First-principles data

We ran r²SCAN+rVV10 on a (101)-oriented LiInTe surface (space group No. 129) and found that its surface formation energy is 0.32 J/m^2.

When a (10-13)-oriented Al2Cr3N6 surface (space group No. 182) is calculated with DFT (r2SCAN) (remark: may be polar), the surface formation energy is 2.36 J/m^2.

When the (11-20) surface of Y2AlC (space group P63/mmc) is calculated with DFT (r2SCAN) (remark: perhaps lowered by a distortion), the surface formation energy is 0.68 J/m^2.

When a (101)-oriented SrCa2CuZn2Si3 surface (space group No. 63) is calculated with DFT (LDA), the surface formation energy is 1.15 J/m^2.

When the (210) surface of Cu3Mn2Ta2O12 (space group Pn-3) is calculated with r²SCAN+U (remark: perhaps lowered by a distortion), the surface formation energy is 1.62 J/m^2.

When a (001)-oriented LaSiC6 surface (space group No. 10) is calculated with r²SCAN+D4, the surface formation energy is 0.22 J/m^2.

When a (10-11)-oriented Ni6GeP2 surface (space group No. 189) (spin-unpolarized) is calculated with DFT (r2SCAN) (remark: perhaps lowered by a distortion), the surface formation energy is 1.42 J/m^2.

When the (213) surface of Li2PbTeO6 (space group Pnn2) is calculated with r²SCAN+rVV10 (remark: may be polar), the surface formation energy is 1.25 J/m^2.

When the (001) surface of Cu(NO3)2 (space group Pbca) is calculated with r²SCAN+U+rVV10, the surface formation energy is 0.25 J/m^2.

When a (211)-oriented Y3AlN surface (space group No. 221) is calculated with DFT (r2SCAN), the surface formation energy is 1.49 J/m^2.

When a (213)-oriented Mn3Co4Al surface (space group No. 139) is calculated with DFT (r2SCAN), the surface formation energy is 2.49 J/m^2.

When a (10-11)-oriented Ba4HfO6 surface (space group No. 167) is calculated with DFT (r2SCAN), the surface formation energy is 0.84 J/m^2.

When a (01-13)-oriented Li2HoYTe4 surface (space group No. 156) is calculated with r²SCAN+rVV10, the surface formation energy is 0.50 J/m^2.

We ran DFT-PBEsol on a (110)-oriented Zr4Ni3Ge surface (space group No. 25) (spin-unpolarized) and found that its surface formation energy is 1.84 J/m^2.

We ran DFT (r2SCAN) on a (11-20)-oriented rhombohedral lanthanum tungsten nitride surface and found that its surface formation energy is 1.42 J/m^2.

When the (110) surface of Ti2Ru4SnGe (space group I41/amd) is calculated with DFT (r2SCAN), the surface formation energy is 2.28 J/m^2.

When the (710) surface of NiP (space group Cmc21) (no spin) is calculated with DFT (r2SCAN), the surface formation energy is 1.12 J/m^2.

When a (101)-oriented Zr2CuAu3In2 surface (space group No. 115) is calculated with DFT (r2SCAN), the surface formation energy is 1.12 J/m^2.

When a (213)-oriented Ti4Al3Si5 surface (space group No. 38) is calculated with DFT (r2SCAN), the surface formation energy is 1.63 J/m^2.

When a (101)-oriented Ta4WGe3 surface (space group No. 140) is calculated with DFT (r2SCAN), the surface formation energy is 1.94 J/m^2.

We ran DFT (r2SCAN) on a (10-1)-oriented PbLa8Ta3O21 surface (space group No. 12) and found that its surface formation energy is 1.29 J/m^2.

When a (11-20)-oriented ordered SrLaScGe0.5Si0.5O6 surface (space group No. 146) is calculated with DFT (r2SCAN), the surface formation energy is 1.30 J/m^2.

We ran DFT (r2SCAN) on a (10-11)-oriented ScHfN2 surface (space group No. 164) and found that its surface formation energy is 1.88 J/m^2.

We ran r²SCAN+D4 on a (110)-oriented AlTe3 surface (space group No. 72) (remark: perhaps lowered by a distortion) and found that its surface formation energy is 0.15 J/m^2.

We ran DFT (r2SCAN) on a (40-1)-oriented V5O4 surface (space group No. 12) and found that its surface formation energy is 1.38 J/m^2.

When a (100)-oriented MgNiIr5CdB2 surface (space group No. 10) (spin-unpolarized) is calculated with DFT (r2SCAN), the surface formation energy is 2.00 J/m^2.

We ran DFT (r2SCAN) on a (100)-oriented Li3Ti3Ta5Co8Si8 surface (space group No. 38) (spin-unpolarized) and found that its surface formation energy is 2.60 J/m^2.

When the (10-1) surface of Rb3GdMgHfO6 (space group C2) is calculated with DFT (r2SCAN), the surface formation energy is 0.50 J/m^2.

When a (100)-oriented Cu13O7 surface (space group No. 15) is calculated with r²SCAN+U+rVV10, the surface formation energy is 0.66 J/m^2.

When a (101)-oriented TiFeCo2 surface (space group No. 123) is calculated with DFT (r2SCAN), the surface formation energy is 2.63 J/m^2.

We ran r²SCAN+rVV10 on the (010) surface of CuBe2AlTe4 (space group Pmn21) and found that its surface formation energy is 0.46 J/m^2.

We ran DFT (r2SCAN) on the (105) surface of Y3Ni8Ge8 (space group I4/mmm) (no spin) and found that its surface formation energy is 1.30 J/m^2.